First-principles data

| compound | symmetry | system | functional | remark | result | expt. |
|---|---|---|---|---|---|---|
| ScSbSe$_3$ | R3m, No. 160 | Mg$_{Sc}$ center | DD-RSH-CAM | - | trap level E$_t$ − E$_v$ (0/1-) 0.01 eV; trap depth E$_c$ − E$_t$ (0/1-) 1.25 eV | - |
| In$_2$S$_3$ | R$\bar{3}$c, No. 167 | V$_{In}$ center | HSE06 | further charges may be stable | trap level E$_t$ − E$_v$ (3+/1+) 0.80 eV; trap depth E$_c$ − E$_t$ (3+/1+) 0.59 eV; trap level E$_t$ − E$_v$ (1+/1-) 1.35 eV; trap depth E$_c$ − E$_t$ (1+/1-) 0.04 eV; trap level E$_t$ − E$_v$ (1-/3-) 1.38 eV; trap depth E$_c$ − E$_t$ (1-/3-) 0.01 eV | - |
| TlLuTe$_2$ | R$\bar{3}$m, No. 166 | Te$_{Tl}$ center | r²SCAN+rVV10 with HSE06 band edges | - | trap level E$_t$ − E$_v$ (0/1-) 0.01 eV; trap depth E$_c$ − E$_t$ (0/1-) 0.95 eV | - |
| alpha-KHF$_2$ | I4/mcm, No. 140 | H$_{i}$ center | HSE06 | - | trap level E$_t$ − E$_v$ (1+/1-) 6.25 eV; trap depth E$_c$ − E$_t$ (1+/1-) 3.14 eV | - |
| fluoborite (Mg$_3$(BO$_3$)F$_3$) | - | V$_{F}$ center | r²SCAN with HSE06 band edges | - | trap level E$_t$ − E$_v$ (1+/0) 5.11 eV; trap depth E$_c$ − E$_t$ (1+/0) 2.48 eV; trap level E$_t$ − E$_v$ (0/1-) 6.55 eV; trap depth E$_c$ − E$_t$ (0/1-) 1.04 eV | - |
| Hg6Si2O7 | C2/m | interstitial H | HSE06 | further charges may be stable | trap level E$_t$ − E$_v$ (1+/1-) 2.18 eV; trap depth E$_c$ − E$_t$ (1+/1-) 0.18 eV | - |
| ordered Mg$_{0.25}$Cd$_{0.75}$O | P$\bar{4}$3m, No. 215 | O$_{i}$ center | HSE06 | - | trap level E$_t$ − E$_v$ (1+/0) 0.91 eV; trap depth E$_c$ − E$_t$ (1+/0) 0.92 eV | - |
| Y3CuSiS7 | P63 | Cu vacancy | HSE06 | further charges may be stable | trap level E$_t$ − E$_v$ (1+/1-) 0.31 eV; trap depth E$_c$ − E$_t$ (1+/1-) 2.44 eV | - |
| anatase TiO$_2$ | - | N$_{O}$-V$_{O}$ | HSE06 | N_O–v_O(+7) may not be converged; N_O–v_O(+1) is lower with its parts further apart; a level of N_O–v_O may be missing | trap level E$_t$ − E$_v$ (7+/1+) 2.03 eV; trap depth E$_c$ − E$_t$ (7+/1+) 1.62 eV | - |
| BeZnSi$_2$As$_4$ | I$\bar{4}$, No. 82 | O$_{As}$ center | r²SCAN with HSE06 band edges | - | trap level E$_t$ − E$_v$ (1+/1-) 0.81 eV; trap depth E$_c$ − E$_t$ (1+/1-) 0.95 eV | - |
| ordered Mg$_{0.5}$Zn$_{0.5}$Se | I$\bar{4}$2d, No. 122 | Li$_{Zn}$ center | r²SCAN+rVV10 with HSE06 band edges | further charges may be stable | trap level E$_t$ − E$_v$ (0/1-) 0.61 eV; trap depth E$_c$ − E$_t$ (0/1-) 2.45 eV | - |
| ZnSnF$_6$ | R$\bar{3}$, No. 148 | Sn$_{Zn}$ center | r²SCAN with HSE06 band edges | further charges may be stable | trap level E$_t$ − E$_v$ (2+/0) 4.17 eV; trap depth E$_c$ − E$_t$ (2+/0) 2.19 eV | - |
| ordered Hf$_{0.5}$Zr$_{0.5}$O$_2$ | Pc, No. 7 | Al$_{Zr}$-Mg$_{Hf}$, long-range-ordered alloy | PBE0 | the host may rearrange around Al_Zr–Mg_Hf(0); the host may rearrange around Al_Zr–Mg_Hf(-1); Al_Zr–Mg_Hf can rearrange into a lower defect | trap level E$_t$ − E$_v$ (0/1-) 1.82 eV | - |
| sulvanite-type Cu$_3$VSe$_4$ | - | Mo$_{V}$ center | r²SCAN with HSE06 band edges | further charges may be stable | trap level E$_t$ − E$_v$ (1+/0) 1.04 eV; trap depth E$_c$ − E$_t$ (1+/0) 0.69 eV | - |
| Lu5GaS9 | P-1 | Mn on Ga's site | r²SCAN with HSE06 band edges | - | trap level E$_t$ − E$_v$ (1+/0) 0.48 eV; trap depth E$_c$ − E$_t$ (1+/0) 2.27 eV; trap level E$_t$ − E$_v$ (0/1-) 1.10 eV; trap depth E$_c$ − E$_t$ (0/1-) 1.66 eV | - |
| AlN | - | B$_{Al}$-C$_{N}$ | r2SCAN | B_Al–C_N(+5) has rearranged away from the named sites; B_Al–C_N(+5) may not be converged; B_Al–C_N(+3) has rearranged away from the named sites | trap level E$_t$ − E$_v$ (5+/3+) -0.12 eV | - |
| B3 AlP | - | P$_{i}$ center | r²SCAN with HSE06 band edges | - | trap level E$_t$ − E$_v$ (3+/1+) 0.10 eV; trap depth E$_c$ − E$_t$ (3+/1+) 2.19 eV; trap level E$_t$ − E$_v$ (1+/0) 1.31 eV; trap depth E$_c$ − E$_t$ (1+/0) 0.98 eV; trap level E$_t$ − E$_v$ (0/1-) 1.45 eV; trap depth E$_c$ − E$_t$ (0/1-) 0.84 eV | - |
| tetragonal BaTiO$_3$ | P4mm, No. 99 | Cl$_{O}$ center, on the 1b lattice site at 0.5, 0.5, 0.04 | DD-RSH-CAM | further charges may be stable; By its imaginary polar vibration the perfect crystal would distort at 0 K, and these numbers are for the undistorted form | trap level E$_t$ − E$_v$ (1+/0) 3.21 eV; trap depth E$_c$ − E$_t$ (1+/0) 1.13 eV | - |
| kesterite Ag2ZnGeS4 | I-4 | interstitial H | HSE06 | - | trap level E$_t$ − E$_v$ (1+/1-) 1.78 eV; trap depth E$_c$ − E$_t$ (1+/1-) 0.38 eV | - |
| Sr$_2$InTaO$_6$ | C2/m, No. 12 | Pm$_{Sr}$ center | HSE06 | 4f levels left out | trap level E$_t$ − E$_v$ (1+/1-) 5.06 eV; trap depth E$_c$ − E$_t$ (1+/1-) 0.66 eV | - |
| m-HfO$_2$ | - | Si$_{Hf}$-Y$_{Hf}$ | r2SCAN | some electrons of Si_Hf–Y_Hf(-2) may be the host's own | trap level E$_t$ − E$_v$ (1-/2-) 4.24 eV | - |
| Mg$_2$InPN$_4$ | Pmn2$_1$, No. 31 | V$_{N}$ center, on the 4b lattice site at 0.21, 0.82, 0.1 | HSE06 | - | trap level E$_t$ − E$_v$ (0/1-) 2.93 eV; trap depth E$_c$ − E$_t$ (0/1-) 0.28 eV | - |
| bixbyite In$_2$O$_3$ | - | C$_{O}$-Zr$_{In}$ | HSE06 | C_O–Zr_In(+2) has rearranged away from the named sites | trap level E$_t$ − E$_v$ (2+/0) 2.49 eV; trap depth E$_c$ − E$_t$ (2+/0) 0.11 eV | - |
| CsAg$_5$Te$_3$ | P4$_2$/mnm, No. 136 | H$_{i}$ center | HSE06 | - | trap level E$_t$ − E$_v$ (1+/0) 0.51 eV; trap depth E$_c$ − E$_t$ (1+/0) 0.01 eV | - |
| BaTe$_3$ | P$\bar{4}$2$_1$m, No. 113 | Sb$_{Te}$ center, direct coordinates 0 0.5 0.12, Wyckoff symbol 2c | HSE06 | - | trap level E$_t$ − E$_v$ (1+/0) 0.41 eV; trap depth E$_c$ − E$_t$ (1+/0) 1.09 eV; trap level E$_t$ − E$_v$ (0/1-) 0.63 eV; trap depth E$_c$ − E$_t$ (0/1-) 0.87 eV | - |
| SrSnS3 | Pnma | Sr vacancy | r²SCAN with HSE06 band edges | further charges may be stable | trap level E$_t$ − E$_v$ (4+/2+) 0.26 eV; trap depth E$_c$ − E$_t$ (4+/2+) 1.34 eV; trap level E$_t$ − E$_v$ (2+/0) 0.51 eV; trap depth E$_c$ − E$_t$ (2+/0) 1.10 eV; trap level E$_t$ − E$_v$ (0/2-) 0.91 eV; trap depth E$_c$ − E$_t$ (0/2-) 0.70 eV | - |
| monoclinic ZrO$_2$ | - | Cl$_{O}$-F$_{O}$ | HSE06 | - | trap level E$_t$ − E$_v$ (4+/2+) 0.32 eV; trap depth E$_c$ − E$_t$ (4+/2+) 4.89 eV; trap level E$_t$ − E$_v$ (2+/1+) 4.70 eV; trap depth E$_c$ − E$_t$ (2+/1+) 0.51 eV; trap level E$_t$ − E$_v$ (1+/0) 4.89 eV; trap depth E$_c$ − E$_t$ (1+/0) 0.32 eV | - |
| ordered CdTe$_{0.75}$Se$_{0.25}$ | P$\bar{4}$3m, No. 215 | V$_{Te}$ center | HSE06 | further charges may be stable | trap level E$_t$ − E$_v$ (2+/0) 1.06 eV; trap depth E$_c$ − E$_t$ (2+/0) 0.38 eV | - |
| KTbS$_2$ | R$\bar{3}$m, No. 166 | K$_{i}$ center | DD-RSH-CAM | 4f levels left out | trap level E$_t$ − E$_v$ (1+/0) 3.89 eV; trap depth E$_c$ − E$_t$ (1+/0) 0.06 eV | - |
| SrSiO3 | P-1 | C on O's site, site 2i at 0.44 0.69 0.86 | HSE06 | - | trap level E$_t$ − E$_v$ (4+/3+) 0.49 eV; trap depth E$_c$ − E$_t$ (4+/3+) 5.70 eV; trap level E$_t$ − E$_v$ (3+/2+) 0.70 eV; trap depth E$_c$ − E$_t$ (3+/2+) 5.49 eV; trap level E$_t$ − E$_v$ (2+/1+) 1.26 eV; trap depth E$_c$ − E$_t$ (2+/1+) 4.93 eV | - |
| wurtzite CdTe | - | Sb$_{Te}$ center | HSE06 | further charges may be stable | trap level E$_t$ − E$_v$ (0/1-) 0.39 eV; trap depth E$_c$ − E$_t$ (0/1-) 1.22 eV | CdTe (F-43m): defect level above the valence band = 0.262 eV (single crystal, for Sb, acceptor, probably Sb on Te site, temperature-dependent conductivity), defect level above the valence band = 280 meV (for Sb, acceptor ionization energy, Te site) |
| AgMg$_2$InS$_4$ | I$\bar{4}$2m, No. 121 | Mg$_{In}$ center | r²SCAN with HSE06 band edges | - | trap level E$_t$ − E$_v$ (0/1-) 0.67 eV; trap depth E$_c$ − E$_t$ (0/1-) 2.15 eV | - |